First-principles data

Calculations on AuPdTi (space group I4mm, #107) (-1.5% biaxial strain in the (110) plane) with HSE06 (remark: without LO-TO splitting) yield a top zone-centre optical mode of 230 cm^-1. Calculations on WTa5 (space group P-3m1, #164) (at 16 GPa) with r²SCAN yield an electronic density of states near the Fermi level (within about 0.2 eV) of 1.014 states/eV per atom. Calculations on WHf3C4 (space group Pm-3m, #221) with PBEsol yield an electronic density of states near the Fermi level (within about 0.2 eV) of 0.296 states/eV per atom, a Hill-averaged shear modulus GH of 202.0 GPa, a Young's modulus (Voigt–Reuss–Hill average) of 490.6 GPa, an elastic modulus C11 of 605.3 GPa, an elastic modulus C12 of 127.2 GPa and an elastic modulus C44 of 180.4 GPa. With LDA, we obtain for Al2Mg6Ba (space group P4/mmm, #123) (remark: doubtful) an electronic density of states near the Fermi level (within about 0.2 eV) of 0.494 states/eV per atom. Calculations on CdMgRb2F6 (space group Fm-3m, #225) (+0.75% biaxial strain in the (001) plane) with HSEsol yield a computed lowest direct band-gap energy E_dir of 7.123 eV. Calculations on GaRhTiMg (space group F-43m, #216) with GW (G0W0 from r2SCAN) yield a computed bandgap of 1.17 eV. Calculations on MgNaBN2 (space group I-4m2, #119) (-0.75% uniaxial strain along [001]) with r²SCAN yield a total (electronic + ionic) dielectric constant of 5.7. Calculations on Zr2TeSe (space group Imma, #74) with HSE06 yield a computed bandgap of 0.00 eV. Calculations on Y2ZnGeO6 (space group R-3, #148) with PET-OMat-S (machine-learned potential) yield a lowest zone-center optical phonon frequency (negative if imaginary) of 121.8 cm^-1. Calculations on Cu2MgAu (space group P4/mmm, #123) with HISS yield a θD^el of 278.5 K. With PBEsol, we obtain for Fe2TiZr (space group P4/mmm, #123) (remark: doubtful) an avg. Fermi velocity vF of 2.461 10⁵ m/s. Calculations on FeNaS3 (space group R-3, #148) (+2% biaxial strain in the (0001) plane) with PBEsol yield a lowest zone-center optical phonon frequency (negative if imaginary) of 61.71 cm^-1. Calculations on HgPdTi4 (space group P4/mmm, #123) with PBEsol yield an electronic density of states near the Fermi level (within about 0.2 eV) of 0.787 states/eV per atom, a Hill-averaged shear modulus GH of 56.60 GPa, a Young's modulus (Voigt–Reuss–Hill average) of 149.4 GPa, an elastic modulus C11 of 212.2 GPa, an elastic modulus C12 of 94.45 GPa and an elastic modulus C13 of 121.9 GPa. With r2SCAN+D3(BJ), we obtain for AgGaSnO4 (space group I-4) (remark: without LO-TO splitting) a top zone-centre optical mode of 775 cm^-1. Calculations on AlGa2InSb4 (space group Amm2, #38) (-3% biaxial strain in the (100) plane) with MS-B86bl yield a volume of 29.8 Å³/atom. Calculations on Sn2ZrTiSb2 (space group P4mm, #99) with PET-MAD-S 1.6 (machine-learned potential) (remark: without LO-TO splitting) yield a top zone-centre optical mode of 237 cm^-1.